Q: What does RPBE//rev-vdW-DF2 give for the reaction H2O* → OH* + H* on Ru(10-15) precovered with 1.8 PhEt per nm² (1.69 nm² cell, PhEt: ethylbenzene)?
A: The forward activation barrier from the adsorbed reactant is 0.55 eV and the transition-state energy relative to the separately adsorbed products is 1.25 eV.

Task: estimate the optB88-vdW//rev-vdW-DF2 result for the reaction Co(iPr-dad)2* → Co(CH3CH(CH3)NCHCNCH(CH3)CH3)(iPr-dad)* + H* on Si-terminated CoSi2(111) precovered with 0.7 iPr-dad per nm² (1.49 nm² cell, iPr-dad: 1,4-diisopropyl-1,4-diazabutadiene) (remark: the same calculation in rev-vdW-DF2 missed its lab check on clean surfaces' barriers).
Answer: forward activation barrier from the adsorbed reactant 1.11 eV and ΔΔE_TS (covered − clean, each vs. gas phase) 0.25 eV

Q: What does optB88-vdW//rev-vdW-DF2 give for the reaction Ti(N(CH3)2)3(Cp)* → Ti(CH3NCH2)(N(CH3)2)2(Cp)* + H* on Si-terminated C54-TiSi2(111) precovered with 2.8 (Cp) per nm² (1.82 nm² cell) (remark: the same calculation in rev-vdW-DF2 missed its lab check on clean surfaces' barriers)?
A: The forward activation barrier from the adsorbed reactant is 0.95 eV and the transition-state level on the energy profile, with the gas-phase reactant as zero is 0.00 eV.

Q: What does rev-vdW-DF2 give for the reaction Rh(CH2CHCHCH2)(Cp)* → Rh(cyclo[CCHCHCHCH])(CH2CHCHCH2)* + H* on Rh(211) precovered with 1.7 (Cp) per nm² (1.78 nm² cell) (remark: this method missed its lab check on clean surfaces' barriers; the layer rearranges into a higher form than its reference, and a lower one may exist; the search may have missed a lower arrangement of the layer)?
A: The forward activation barrier from the adsorbed reactant is 0.45 eV, the transition-state level on the energy profile, with the gas-phase reactant as zero is -2.28 eV and the ΔΔE_TS (covered − clean, each vs. gas phase) is 1.05 eV.

Task: estimate the optB88-vdW//rev-vdW-DF2 result for the loss of H from Ir(acac)(CO)2* to give Ir(CH3C(O)CC(CH3)O)(CO)2* and H* on Ir(211) precovered by CO at 7.7 per nm² (1.82 nm² cell, acac: acetylacetonate) (remark: the same calculation in rev-vdW-DF2 missed its lab check on clean surfaces' barriers; an adsorbed state may be short-lived; it may split as it lands; the barrier may be far too high, as the path may not begin at the reactant's lowest pose).
Answer: forward activation barrier from the adsorbed reactant 0.76 eV

Task: estimate the RPBE//rev-vdW-DF2 result for the reaction MoO2(acac)2* → MoO2(CH3C(O)CC(CH3)O)(acac)* + H* on Mo(110) precovered with 5.7 CH3 per nm² (1.75 nm² cell, acac: acetylacetonate).
Answer: forward activation barrier from the adsorbed reactant 0.74 eV, transition-state level on the energy profile, with the gas-phase reactant as zero 0.59 eV and ΔΔE_TS (covered − clean, each vs. gas phase) 2.63 eV

Task: estimate the rev-vdW-DF2 result for SiICH2CHCH2* → CH2CHCH2* + SiI* on the Ni/Si-terminated NiSi(010) surface (b < a < c) (remark: this method missed its lab check; the saddle has no imaginary mode on a rigid slab; the barrier may be too low, as DFT didn't follow the whole path).
Answer: forward activation barrier from the adsorbed reactant 1.05 eV

Task: estimate the optB88-vdW//rev-vdW-DF2 result for the reaction AlCpI* → AlI* + (Cp)* on Al/Cu-terminated θ-CuAl2(101) (remark: the same calculation in rev-vdW-DF2 missed its lab check).
Answer: forward activation barrier from the adsorbed reactant 0.29 eV

Q: What does RPBE//rev-vdW-DF2 give for the reaction H2* → 2 H* on Si-terminated PtSi(011) (axes b < a < c) precovered with 5.1 H per nm² (1.58 nm² cell)?
A: The forward activation barrier from the adsorbed reactant is 0.92 eV, the transition-state energy relative to the separately adsorbed products is 0.53 eV, the transition-state level on the energy profile, with the gas-phase reactant as zero is 0.94 eV and the ΔΔE_TS (covered − clean, each vs. gas phase) is 0.43 eV.

Task: estimate the optB88-vdW//rev-vdW-DF2 result for H atom transfer from adsorbed CH3C(CH)OH to the Al-terminated NiAl(100) surface, leaving CH3C(CH)O* (remark: the same calculation in rev-vdW-DF2 missed its lab check).
Answer: forward activation barrier from the adsorbed reactant 0.23 eV

Q: What does rev-vdW-DF2 give for the elementary step SiCl4* → SiCl3* + Cl* on δ-phase Ni2Si(100) in the b < a < c axis setting (Ni termination) with Si pre-adsorbed at 13.4 per nm² (1.05 nm² cell) (remark: this method missed its lab check on clean surfaces' barriers; the saddle is mainly another motion than the bond's breaking)?
A: The forward activation barrier from the adsorbed reactant is 0.50 eV and the transition-state level on the energy profile, with the gas-phase reactant as zero is 0.06 eV.

Q: What does optB88-vdW//rev-vdW-DF2 give for the reaction Ti(NH3)Cp2* → Ti(NH2)Cp2* + H* on N/Ti-terminated TiN(100) (remark: the same calculation in rev-vdW-DF2 missed its lab check; the barrier may be far too high, as the path may not begin at the reactant's lowest pose)?
A: The forward activation barrier from the adsorbed reactant is 0.83 eV.

Task: estimate the optB88-vdW//rev-vdW-DF2 result for the reaction ZrI3* → ZrI2* + I* on Al-terminated D023-ZrAl3(110) (remark: the same calculation in rev-vdW-DF2 missed its lab check).
Answer: forward activation barrier from the adsorbed reactant 0.21 eV

Task: estimate the r²SCAN+rVV10//rev-vdW-DF2 result for bond scission in Ni(CO)2* to give Ni(CO)* and CO* on Si-terminated NiSi2(111) with a pre-existing Ni adlayer of 15.6 atoms per nm² (1.15 nm² cell) (remark: the same calculation in rev-vdW-DF2 missed its lab check on clean surfaces' barriers).
Answer: forward activation barrier from the adsorbed reactant 0.67 eV, transition-state energy relative to the separately adsorbed products 0.52 eV and ΔΔE_TS (covered − clean, each vs. gas phase) -0.74 eV